Calculated properties

crystal, system, functional, "distance from the Cr atom to its nearest neighbour, O (charge +5) [Å]", "distance from the Cr atom to its nearest neighbour, O (charge +4) [Å]", "distance from the Cr atom to its nearest neighbour, O (charge +3) [Å]", "distance from the Cr atom to its nearest neighbour, O (charge +2) [Å]", "distance from the Cr atom to its nearest neighbour, O (charge +1) [Å]", "distance from the Cr atom to its nearest neighbour, O (charge 0) [Å]"
trigonal YOF, chromium interstitial (Cr_i), DD-RSH-CAM, 1.61, 1.87, 2.03, 2.00, 2.32, 2.29